Computed values

formula	space group	method	result
Mg5Se4Te	I-4m2	GGA-PBEsol	hole conductivity effective mass (directional harmonic mean) 0.705 m₀
Al3PAs2	P3m1	GGA-PBEsol	hole conductivity effective mass (directional harmonic mean) 0.269 m₀; Voigt–Reuss–Hill shear modulus 41.42 GPa; modulus of elasticity (Hill average) 105.3 GPa; single-crystal elastic constant C11 140.2 GPa; single-crystal elastic constant C12 49.50 GPa
Ag4OS	P-43m	GGA-PBEsol	hole conductivity effective mass (directional harmonic mean) 0.422 m₀; single-crystal elastic constant C11 70.60 GPa; single-crystal elastic constant C12 68.95 GPa; single-crystal elastic constant C44 -2.81 GPa
HfGeO4	Cmmm	LDA	hole conductivity effective mass (directional harmonic mean) 1.671 m₀